Within HSE, Cu on Si's site in diamond cubic Si (Fd-3m) (charge -2, spin 1/2, about Cs symmetry, nucleus: Si with 1 Cu at 2.27 Å and 3 Si at 2.33 to 2.37 Å, 3.61 Å from the atom with the most spin, mean of 2 alike) is found to have a spin-up minus spin-down electron count in the atom's Voronoi cell of 0.070 electrons, an atomic s spin population ρs (PAW sphere) of 0.006 electrons, a spin-up minus spin-down p occupation in the atom's PAW sphere of 0.023 electrons and a d-projected spin magnetization within the atom's PAW sphere of 0.002 electrons.